Computed values

We ran r²SCAN on Cu self-diffusion along the Σ13 (320)[001] symmetric tilt grain boundary in fcc Cu (remark: this method missed its lab check; may depend on the cell's width) and found that its activation energy including any defect formation (along [2-30]) is 0.83 eV and its activation energy in the easiest direction minus the bulk's is -1.25 eV.
When migration of Cu atoms along the symmetric Σ7 [-111] tilt grain boundary on the (321) plane in fcc Al is calculated with RPBE (remark: the same calculation in r2SCAN missed its lab check), the activation energy including any defect formation (along [-111]) is 0.86 eV, the activation energy including any defect formation (along [1-45]) is 0.86 eV, the activation energy in the easiest direction minus the bulk's is -0.28 eV and the activation energy in the easiest direction minus the bulk's, plus the segregation energy is -0.62 eV.
When H diffusion along the bcc Mo Σ3[1-10](111) STGB is calculated with r²SCAN (remark: this method missed its lab check), the activation energy including any defect formation (along [1-10]) is 0.58 eV, the activation energy including any defect formation (along [11-2]) is 0.59 eV, the activation energy in the easiest direction minus the bulk's is 0.41 eV and the activation energy in the easiest direction minus the bulk's, plus the segregation energy is -0.52 eV.
When Rh self-diffusion along the Σ3 (112)[1-10] symmetric tilt grain boundary in fcc Rh is calculated with GGA-PBEsol (remark: the same calculation in r2SCAN missed its lab check), the activation energy including any defect formation (along [1-10]) is 2.69 eV, the activation energy including any defect formation (along [11-1]) is 2.48 eV and the activation energy in the easiest direction minus the bulk's is -1.60 eV.